DFT results

DFT (PBEsol) predicts that CN2Nb2Ta (Immm, No. 71) (+1.5% biaxial strain parallel to (001)) has a first-shell Ta bond distance (max.) of 2.232 Å and a strain perpendicular to the (001) plane of -1.118 %.
DFT (PBEsol) gives Ta2Nb2VN5 (C2/m) (at 3 GPa) a first-shell Ta bond distance (max.) of 2.178 Å and a volumetric strain of -0.886 %.
DFT (PBEsol) predicts that NbO5Ta (Pm, No. 6) (+2% strain applied along the [100] axis) has a first-shell Ta bond distance (max.) of 2.138 Å and an average lateral strain of -0.620 %.
DFT (PBE) gives TaMoN2 (C2/m) (-0.8% uniaxial strain along [010]) a first-shell Ta bond distance (max.) of 2.248 Å and an average lateral strain of 0.212 %.